Simulation summary

Crystal & Space group & Method & Result \\
\hline
orthorhombic-I HfO2 & #61 & r2SCAN & average volume of hafnium atoms by Bader partitioning 9.7 Å^3; average volume of oxygen atoms by Bader partitioning 11.7 Å^3 \\
KIn2Sn2Br7 & Imm2 & r2SCAN+rVV10 & average volume of potassium atoms by Bader partitioning 24.2 Å^3; average volume of indium atoms by Bader partitioning 30.9 Å^3; average volume of tin atoms by Bader partitioning 23.3 Å^3; average volume of bromine atoms by Bader partitioning 40.3 Å^3 \\
AgCuPd2F8 (silver copper palladium fluoride) & #12 & r2SCAN+U & average volume of silver atoms by Bader partitioning 17.6 Å^3; average volume of copper atoms by Bader partitioning 9.1 Å^3; average volume of palladium atoms by Bader partitioning 15.2 Å^3; average volume of fluorine atoms by Bader partitioning 13.2 Å^3 \\
Fe2CoPd3 & Cmmm & r2SCAN & average volume of iron atoms by Bader partitioning 10.9 Å^3; average volume of cobalt atoms by Bader partitioning 11.3 Å^3; average volume of palladium atoms by Bader partitioning 16.0 Å^3 \\
γ-Na2UF6 & - & r2SCAN+U & average volume of sodium atoms by Bader partitioning 8.3 Å^3; average volume of uranium atoms by Bader partitioning 16.2 Å^3; average volume of fluorine atoms by Bader partitioning 15.2 Å^3 \\
Ca-Ag-Au compound Ca3AgAu3 & #44 & r2SCAN & average volume of calcium atoms by Bader partitioning 14.6 Å^3; average volume of silver atoms by Bader partitioning 27.4 Å^3; average volume of gold atoms by Bader partitioning 33.7 Å^3 \\
La5CoSi2 (lanthanum cobalt silicide) & #55 & r2SCAN & average volume of lanthanum atoms by Bader partitioning 25.9 Å^3; average volume of cobalt atoms by Bader partitioning 26.4 Å^3; average volume of silicon atoms by Bader partitioning 34.5 Å^3 \\
Ba2Pt6SbP & #12 & r2SCAN & average volume of barium atoms by Bader partitioning 25.4 Å^3; average volume of platinum atoms by Bader partitioning 22.8 Å^3; average volume of antimony atoms by Bader partitioning 21.4 Å^3; average volume of phosphorus atoms by Bader partitioning 13.4 Å^3 \\
V5Cr4Mn & P4/mmm & r2SCAN & average volume of vanadium atoms by Bader partitioning 11.4 Å^3; average volume of chromium atoms by Bader partitioning 13.9 Å^3; average volume of manganese atoms by Bader partitioning 14.6 Å^3 \\
ThCo9Si2 (thorium cobalt silicide) & #141 & r2SCAN & average volume of thorium atoms by Bader partitioning 19.9 Å^3; average volume of cobalt atoms by Bader partitioning 11.9 Å^3; average volume of silicon atoms by Bader partitioning 11.6 Å^3 \\
NbVNiIr & Pmmm & r2SCAN & average volume of niobium atoms by Bader partitioning 13.0 Å^3; average volume of vanadium atoms by Bader partitioning 10.0 Å^3; average volume of nickel atoms by Bader partitioning 12.7 Å^3; average volume of iridium atoms by Bader partitioning 19.8 Å^3 \\
Hf3SiO8 & #121 & r2SCAN & average volume of hafnium atoms by Bader partitioning 9.8 Å^3; average volume of silicon atoms by Bader partitioning 2.8 Å^3; average volume of oxygen atoms by Bader partitioning 11.8 Å^3 \\
Pd-Pt-Cu compound PdPt2Cu & #74 & r2SCAN & average volume of palladium atoms by Bader partitioning 14.2 Å^3; average volume of platinum atoms by Bader partitioning 16.3 Å^3; average volume of copper atoms by Bader partitioning 10.8 Å^3 \\
Y2CuIn8 & P4/mmm & r2SCAN & average volume of yttrium atoms by Bader partitioning 17.2 Å^3; average volume of copper atoms by Bader partitioning 16.1 Å^3; average volume of indium atoms by Bader partitioning 26.2 Å^3 \\
C36H16F10O2 & #2 & r2SCAN+rVV10 & average volume of carbon atoms by Bader partitioning 9.4 Å^3; average volume of hydrogen atoms by Bader partitioning 6.1 Å^3; average volume of oxygen atoms by Bader partitioning 18.4 Å^3; average volume of fluorine atoms by Bader partitioning 14.8 Å^3 \\
FrZnSbTe3 & #63 & r2SCAN+rVV10 & average volume of francium atoms by Bader partitioning 43.5 Å^3; average volume of zinc atoms by Bader partitioning 16.6 Å^3; average volume of antimony atoms by Bader partitioning 24.4 Å^3; average volume of tellurium atoms by Bader partitioning 43.9 Å^3 \\
C8H16N2O8S2 & #2 & r2SCAN+rVV10 & average volume of carbon atoms by Bader partitioning 6.1 Å^3; average volume of hydrogen atoms by Bader partitioning 3.9 Å^3; average volume of oxygen atoms by Bader partitioning 15.6 Å^3; average volume of nitrogen atoms by Bader partitioning 11.6 Å^3; average volume of sulfur atoms by Bader partitioning 27.9 Å^3 \\
CrCmS3 & #62 & r2SCAN & average volume of chromium atoms by Bader partitioning 9.6 Å^3; average Bader volume of Cm 18.4 Å^3; average volume of sulfur atoms by Bader partitioning 21.9 Å^3 \\
Sr-Cu-Zn compound Sr3Cu4Zn4 & #71 & r2SCAN & average volume of strontium atoms by Bader partitioning 19.9 Å^3; average volume of copper atoms by Bader partitioning 22.3 Å^3; average volume of zinc atoms by Bader partitioning 21.4 Å^3 \\
MgTiRhGa & F-43m & r2SCAN & average volume of magnesium atoms by Bader partitioning 5.3 Å^3; average volume of titanium atoms by Bader partitioning 11.5 Å^3; average volume of rhodium atoms by Bader partitioning 24.6 Å^3; average volume of gallium atoms by Bader partitioning 18.2 Å^3 \\
Ni-Rh-In compound NiRh2In3 & #164 & r2SCAN & average volume of nickel atoms by Bader partitioning 13.8 Å^3; average volume of rhodium atoms by Bader partitioning 18.2 Å^3; average volume of indium atoms by Bader partitioning 15.5 Å^3 \\
LaRh6Sn3Si & P-6m2 & r2SCAN & average volume of lanthanum atoms by Bader partitioning 21.1 Å^3; average volume of rhodium atoms by Bader partitioning 17.9 Å^3; average volume of tin atoms by Bader partitioning 17.8 Å^3; average volume of silicon atoms by Bader partitioning 9.8 Å^3 \\
La-Ag-Ga compound LaAg4Ga2 & #65 & r2SCAN & average volume of lanthanum atoms by Bader partitioning 23.4 Å^3; average volume of silver atoms by Bader partitioning 19.9 Å^3; average volume of gallium atoms by Bader partitioning 18.6 Å^3 \\
Sr3Mg7Pt4 & C2/m & r2SCAN & average volume of strontium atoms by Bader partitioning 19.6 Å^3; average volume of magnesium atoms by Bader partitioning 9.9 Å^3; average volume of platinum atoms by Bader partitioning 47.9 Å^3 \\
NaAmBO3 & #12 & r2SCAN & average volume of sodium atoms by Bader partitioning 7.5 Å^3; average volume of americium atoms by Bader partitioning 20.6 Å^3; average volume of boron atoms by Bader partitioning 1.7 Å^3; average volume of oxygen atoms by Bader partitioning 14.6 Å^3 \\
Ta-Nb compound Ta13Nb3 & #38 & r2SCAN & average volume of tantalum atoms by Bader partitioning 18.3 Å^3; average volume of niobium atoms by Bader partitioning 17.0 Å^3 \\
HfRu4Zn2Ge (hafnium ruthenium zinc germanide) & #123 & r2SCAN & average volume of hafnium atoms by Bader partitioning 12.1 Å^3; average volume of ruthenium atoms by Bader partitioning 16.8 Å^3; average volume of zinc atoms by Bader partitioning 11.1 Å^3; average volume of germanium atoms by Bader partitioning 12.7 Å^3 \\
Ba2MgGa2As4 (barium magnesium gallium arsenide) & #12 & r2SCAN+rVV10 & average volume of barium atoms by Bader partitioning 27.5 Å^3; average volume of magnesium atoms by Bader partitioning 6.8 Å^3; average volume of gallium atoms by Bader partitioning 16.1 Å^3; average volume of arsenic atoms by Bader partitioning 33.6 Å^3 \\
Ag2NiPdO4 (silver nickel palladium oxide) & #10 & r2SCAN+U & average volume of silver atoms by Bader partitioning 18.5 Å^3; average volume of nickel atoms by Bader partitioning 8.7 Å^3; average volume of palladium atoms by Bader partitioning 11.0 Å^3; average volume of oxygen atoms by Bader partitioning 10.8 Å^3 \\
MgAg4Bi & F-43m & r2SCAN & average volume of magnesium atoms by Bader partitioning 8.5 Å^3; average volume of silver atoms by Bader partitioning 20.9 Å^3; average volume of bismuth atoms by Bader partitioning 30.6 Å^3 \\
Sc-Pd-Zn compound ScPdZn4 & #216 & r2SCAN & average volume of scandium atoms by Bader partitioning 11.3 Å^3; average volume of palladium atoms by Bader partitioning 20.6 Å^3; average volume of zinc atoms by Bader partitioning 14.5 Å^3 \\
MgIrBi & F-43m & r2SCAN & average volume of magnesium atoms by Bader partitioning 6.4 Å^3; average volume of iridium atoms by Bader partitioning 31.4 Å^3; average volume of bismuth atoms by Bader partitioning 27.6 Å^3 \\